Calculated properties

compound; symmetry; functional; remark; result
Y6GeP2Se3; C2/m; r2SCAN; metallic, and in good metals electrons carry most of the heat; "bulk-to-shear modulus ratio 1.49; longitudinal wave speed cL 5.43 km s⁻¹; shear wave velocity 3.23 km s⁻¹; mean sound velocity vm 3.58 km s⁻¹; characteristic Debye temperature Θ 370 K; minimum lattice thermal conductivity 0.80 W/m·K"
CoPt₅Sb; P4/mmm, tetragonal; r2SCAN; -; "Co 3d electron count per atom (filled states) 7.5; occupied Co 3d band centre relative to EF -2.89 eV; Pt 5d electron count per atom (filled states) 9.0; occupied Pt 5d band centre relative to EF -3.37 eV; Sb 5s electron count per atom (filled states) 1.6; occupied Sb 5s band centre relative to EF -10.49 eV"
LiCaGdSe₃; C2/m, monoclinic; r2SCAN; -; energy offset ΔE to the next same-spin valence band 0.16 eV
Ba₂SeCl₂; P-3m1, trigonal; r²SCAN+rVV10; -; formation enthalpy -2.74 eV/atom
Lu2CuO4; I4/mmm; r²SCAN+U; -; "mean Bader charge on lutetium atoms 2.20 e; mean Bader charge on copper atoms 1.07 e; mean Bader charge on oxygen atoms -1.37 e"
C11H13N2O2PS; P-1; r²SCAN+rVV10; -; "E_hull 201 meV atom⁻¹; E_coh 4.80 eV/atom; calculated density 1.53 g cm⁻³"
Rb3CdB5O10; P21/c; r2SCAN; -; "pressure derivative of the band gap 119 meV/GPa; theoretical band gap volume deformation potential -3.60 eV; theoretical volume deformation potential of the minimum direct band gap -3.41 eV; bulk modulus 30.2 GPa"
Bi₃InTe₄; I4/mmm, tetragonal; r²SCAN+rVV10; -; "free-carrier plasma frequency 6.21 eV; root-mean-square Fermi velocity 9.63 ×10⁵ m/s; bulk resistivity × electron mean free path 13.6 ×10⁻¹⁶ Ω m²; smallest principal plasma frequency 5.43 eV; maximum Drude plasma frequency 6.57 eV; product of resistivity and electron mean free path along the most favourable axis 12.5 ×10⁻¹⁶ Ω m²"